Fe3Co3S8 [R-3m], biaxially strained by +3% in the (0001) plane, cell otherwise fixed | LDA | N(E) within ~0.4 eV of E_F: 0.961 states/eV per atom | spin polarisation near the Fermi level: -29.96 % | largest on-site spin moment: 1.620 μ_B
NbW2MoS8 [Imm2], ε = -4.5% along [001], all other strain components zero | GFN1-xTB (tight binding) (remark: doubtful: the average over energy may be far from the value at the Fermi level itself, and can even change the other way) | N(E) within ~0.4 eV of E_F: 0.361 states/eV per atom